First-principles data

Crystal	Symmetry	Case	Theory	Result
CuCo<sub>2</sub>Sn<sub>2</sub>	Pmma, orthorhombic	(100) biaxial strain, ε = -0.8%	optB88-vdW	D(E) averaged from about 0.2 eV below to about 0.2 eV above E<sub>F</sub> 0.671 states/eV per atom; near-E<sub>F</sub> spin polarization -16.94 %; maximum atom-resolved spin moment 0.326 μ_B
CsAlAsH	P3m1, trigonal	-	GW (G₀W₀@PBE)	calculated bandgap 2.71 eV